Compound & Symmetry & System & Method & Result \\
\hline
hexagonal Cs5Ge3 & P-62m & - & a learned potential, on a structure that the potential relaxed and DFT didn't & MLIP-relaxed volume (no DFT relaxation) 55.15 A^3/atom; formation energy from a machine-learning potential on its own relaxed structure without DFT relaxation -0.047 eV per atom; machine-learned force field energy above the hull of competing phases (MLFF-optimised geometry, not optimised by DFT) 154 meV atom⁻¹ \\
monoclinic Gd3Bi2O8 & Cm & - & DFT (r2SCAN) & atomic volume 15.6 A^3/atom \\
trigonal Hg3ScHf5N5 & P3m1 & - & DFT (r2SCAN) & formation energy per atom -1.43 eV per atom \\
tetragonal lithium calcium orthosilicate (Li2CaSiO4) & I-42m & - & DFT (r2SCAN) & ρ_calc 2.97 g/cm3; E_coh 5.57 eV per atom \\
cubic ThAuIn & F-43m & (110) slab & DFT (r2SCAN) & γ_surf 1.43 J m⁻² \\
AgHg(BF4)F6 & R-3 & - & r2SCAN+rVV10 & atomic volume 12.5 A^3/atom \\
CsNaTl6Sr12O16 & P3m1 & - & r2SCAN+rVV10 & modulus of rigidity (G) 21 GPa; elastic modulus 53 GPa \\
orthorhombic KNaCdTe2 & Cmc2_1 & interstitial hydrogen atom & the study of a defect (r2SCAN+rVV10, against HSE06's band edges) & defect formation energy E_f (EF at midgap, most favorable chemical potentials) 1.83 eV \\